Simulation summary

1. HfTa2Nb2 [R-3m]: BEEF-vdW (remark: doubtful: it includes the strain energy of another functional's geometry) formation energy per atom 0.04 eV/atom
2. Co4Pt5Ni(110) [P4/mmm], slab thickness = 3.8 Å: r2SCAN average nearest-neighbor distance 2.557 Å, geometric slab thickness excluding atomic radii 1.885 Å, minimum interatomic distance 2.511 Å
3. Sr4GaBi [C2/c]: r2SCAN cell volume per atom 40.5 Å³/atom
4. Pt2CuZn(100) [I4/mmm], slab thickness = 5.9 Å: r2SCAN E_vac − EF 5.08 eV
5. Au3Ag(100) [I4/mmm], slab thickness = 8.1 Å: HISS calculated band gap Eg 0.00 eV
6. InSn2, thin (001)-oriented layer, thickness of about 7 Å, with substitution of the outermost Sn by Pb: PBEsol average nearest-neighbor distance 3.270 Å, vertical distance between the top and bottom atoms 4.906 Å, distance from a substituted site to the nearest host atom in the film 3.371 Å
7. ordered Sn0.3Ge0.3Si0.4 [Imm2]: PET-OMat-S (machine-learned potential) ΔE_mix vs. Imm2 Ge3Si2 and Imm2 Sn3Si2 22.94 meV per atom
8. TiTaC2 [P4mm]: mBEEF mean density of states in a window of roughly ±0.4 eV centred on EF 0.271 states/eV per atom
9. Y2SSe2(010) [Immm], slab thickness = 11.2 Å: WC electron affinity 4.18 eV
10. CaCoCuGe2 [I-4m2], neutral germanium antisite on the copper site (GeCu), 25-atom supercell: vdW-DF-cx mean density of states in a window of roughly ±0.4 eV centred on EF 0.670 states/eV per atom, spin polarization P close to the Fermi level -4.11 %, maximum spin magnetic moment on a single atom 0.241 Bohr magnetons
11. La4Pt3Ni [Pmm2], Pd substituting for Ni, 1 in 4: r2SCAN mean density of states in a window of roughly ±0.4 eV centred on EF 0.728 states/eV per atom
12. Ba2Pb6Se5S3 [I4/mmm]: PBEsol directionally averaged hole effective mass (harmonic mean) 0.134 mₑ
13. La3RhPt2In3 [P31m], Sn substituting for In, 1 in 9: PBEsol mean density of states in a window of roughly ±0.4 eV centred on EF 0.688 states/eV per atom
14. MgSn4ZnO6 [Cm], 2D sheet, 1L nanosheet: LDA (remark: doubtful) ionization potential 5.27 eV
15. B8As3P5 [Cm]: HSE06 calculated band gap Eg 1.55 eV
16. tetragonal YSi2: r²SCAN-L (remark: doubtful: it includes the strain energy of another functional's geometry) formation energy per atom -0.50 eV/atom